Simulation summary

According to optPBE-vdW, Ti2ZnSn in #119 has a lowest q = 0 optical phonon frequency ν_opt (minus sign if imaginary) of 107.9 cm⁻¹.
At the HSE06 level, hcp Al in P63/mmc (+1.6% uniaxial strain along [0001]) shows a calculated band-gap energy of 0.00 eV. Experiment gives unstrained Al (Fm-3m) a band gap of 0 eV (a metal, no gap).
According to HSE06, TiTaNbAl5 in #123 has a bulk modulus B0 of 134 GPa.
At the r²SCAN level, Na2In3Br5 in C2/m shows a calculated direct band gap of 2.165 eV.
According to r2SCAN+D3(BJ), zirconium diselenide in #166 (keeping the ZrS2 lattice) has a lowest q = 0 optical phonon frequency ν_opt (minus sign if imaginary) of 28.14 cm⁻¹.
At the PBEsol level, magnesium acetylide in #191 (keeping the MgB2 lattice) shows a density of electronic states g(E) within roughly 0.2 eV on either side of the Fermi level of 0.427 states/eV per atom, an average band velocity magnitude at EF of 7.561 10⁵ m/s, a ħω_p (directional average) of 9.000 eV, an ωp (basal plane) of 10.30 eV, a Drude plasma energy ħω_p along the c axis of 5.537 eV and a direction-averaged ρλ of 5.243 10⁻¹⁶ Ω m².
According to PET-OMat-S (machine-learned potential), KSrMgIn in F-43m has a single-crystal elastic constant C11 of 16.35 GPa, a single-crystal elastic constant C12 of 16.96 GPa and a single-crystal elastic constant C44 of 14.93 GPa.
According to LDA, Cs3Rb3ZnHg2Te3 in #44 (remark: doubtful) has a mh* (harmonic average over directions) of 1.478 m0.
According to PBE0+SOC, GaInAsSb in P3m1 (-0.75% biaxial strain in the (11-20) plane) has a volume of 28.3 A^3/atom.
According to PBEsol, WPt3In2 in #123 has a formation energy of -0.27 eV per atom.
According to OFR2, SbTe5 in #10 (under biaxial strain of +2% in the (001) plane) has a volume of 32.2 A^3/atom.
At the r²SCAN level, ZrRhPdCu in Pmmm (on the lattice of ZrRhPdAu) shows a calculated band-gap energy of 0.00 eV.
According to PBEsol, PbSb2O6-type calcium metaantimonate (under biaxial strain of -3% in the (0001) plane) has a lowest q = 0 optical phonon frequency ν_opt (minus sign if imaginary) of 130.8 cm⁻¹, an orientation-averaged phonon thermal conductivity at 300 K of 10.76 W/m·K, a phonon thermal conductivity perpendicular to the c-axis at 300 K of 13.06 W/m·K, a lattice contribution to the c-axis thermal conductivity at 300 K of 6.153 W/m·K and an average κL at 300 K (isotopically pure) of 10.86 W/m·K.
According to HSE06, Y2ZrP3 in #69 has a volume of 20.9 A^3/atom.
At the PET-OMat-S+D3(BJ) (machine-learned potential) level, MgHg6Se6Te in #160 (remark: without LO-TO splitting) shows a highest optical phonon frequency at Γ of 305 cm⁻¹.
According to PET-MAD-S 1.6+D3(BJ) (machine-learned potential), C3BrN in P21/m (at 1 GPa) (remark: without LO-TO splitting) has a highest optical phonon frequency at Γ of 2308 cm⁻¹.